{"formula": "Rh(CO)_ads on rhodium (111)", "xc": "rev-vdW-DF2", "remark": "this method missed its lab check", "E_f (vs. Rh(s), CH4(g), H2O(g), H2(g)) [eV]": 2.05}
{"formula": "the intermediate in the aqueous cleavage of the Si-N bond of Si(OH)-NH at a corner of the cage Si4(NH)6, whose other corners bear H (a cluster model of silicon nitride) by acid hydrolysis with H3O⁺", "case": "3 further explicit waters, etchant at 1 mol/L, associative path; at this point: adduct", "xc": "ωB97M-V/SMD//B3LYP-D4", "Si-N Wiberg bond order (bond to the leaving group)": 0.40, "q_IAO(central Si) [e]": 1.77, "IAO-derived partial atomic charge on the N being displaced [e]": -0.95}
{"formula": "complexation of aqueous Zr(OH)4(H2O)2 by C3H7NO2 to form Zr(C3H6NO2)(OH)3(H2O) plus 2 H2O", "case": "ligand, in any protonation state: L-alaninate", "xc": "PBE0-D3(BJ)/SMD//B3LYP-D4 with no outer waters", "remark": "not checked against measurements, and ωB97M-V/SMD's mean absolute error on binding constants is 8.1 log units", "logarithm of the equilibrium constant (log_10 K) at 25 °C": 7.0}
{"formula": "a-In–Ga–Zn–O with cation ratio In:Ga:Zn = 3:1:2", "case": "O atom (bonded to 1 In and 2 Ga at 1.89 to 2.13 Å), non-defective cell, melt-quench realization 2", "xc": "HSE06 on r2SCAN geometries", "remark": "such values missed their lab check; a learned potential made the glass", "C_Q (e²qQ/h) of ¹⁷O [MHz]": 4.41}
{"formula": "La2Ni5C3", "sg": "P4/mbm", "case": "r2SCAN structure", "xc": "LAK + Boltzmann transport with a constant mean free path", "remark": "the same calculation in r2SCAN missed its lab check", "ordinary Hall coefficient for B ∥ a and ω_cτ ≪ 1 at 295 K (R_H < 0 for electrons) [×10⁻¹⁰ m³/C]": 31.4, "ordinary Hall resistivity per unit field ρ_H/B at 295 K for weak B along c (negative for electron-like conduction) [×10⁻¹⁰ m³/C]": 53.6, "directionally averaged low-field Hall coefficient R_0 at T = 295 K [×10⁻¹⁰ m³/C]": 38.8}
{"formula": "gas-phase DEA channel La(NH2)2 + e⁻ → La(NH2) + NH2⁻", "xc": "CCSD(T)//ωB97X-D3(BJ)", "remark": "not checked against measurements", "thermochemical onset at 0 K [eV]": 3.01}
{"formula": "Si–Si cleavage through H3PO4-assisted water attack on Si(OH)3-SiH3 (a molecular model of silicon) in aqueous solution", "case": "microsolvated by 3 extra waters, 1 mol/L etchant, associative route", "xc": "ωB97M-V/SMD//B3LYP-D4", "remark": "this method missed its lab check", "in vacuo electronic energy contribution to the free energy of activation at 25 °C [kJ/mol]": 14.8, "contribution of implicit solvation to the free energy of activation at 25 °C [kJ/mol]": 31.8, "zero-point energy contribution to the Gibbs free energy of activation at 25 °C [kJ/mol]": 1.9, "thermal enthalpy term in the activation free energy at 25 °C [kJ/mol]": -0.3, "ΔG‡ − ΔH‡ at 25 °C (entropic term, −TΔS‡) [kJ/mol]": 52.8}
{"formula": "atomically smooth, adsorbate-free Al-terminated RhAl(111) with the CsCl structure", "case": "primitive in-plane cell", "xc": "LAK + Boltzmann transport", "remark": "the same calculation in r2SCAN missed its lab check on pure metals", "complement of the specularity parameter, 1 - p (0 for specular scattering)": 0.474, "surface-scattering contribution to the resistivity–thickness product per surface, thick-film limit [μΩ cm nm]": 13.94, "diffuse fraction (1 − p) for the unrelaxed atomic positions, 0 for mirror-like reflection": 0.474, "Δρ·d per surface, thick-film limit, p = 0 [μΩ cm nm]": 29.40}